rhombohedral BaAu3Si(11-20) (No. 160), 16.9 Å film | r2SCAN+SOC (remark: doubtful: the cells may differ in a second way, such as a distortion that only some of them made, so their differences needn't come from the stated change) | work function 4.23 eV
orthorhombic Zn2MnPN4 (No. 42), silicon substitutional on phosphorus, 1 in 4 | r2SCAN+rVV10 (remark: doubtful) | net spin moment of the cell 0.312 μB | largest spin moment on one atom 3.448 μB
YTi2Co2 (I4/mmm) | GGA-PBEsol | lowest optical phonon at the zone centre (negative if imaginary) 129.1 cm⁻¹
rhombohedral Pt4Ag (No. 166), neutral silver-site vacancy, 35-atom cell | r²SCAN | density of states within about 0.4 eV of the Fermi level 1.204 states/eV per atom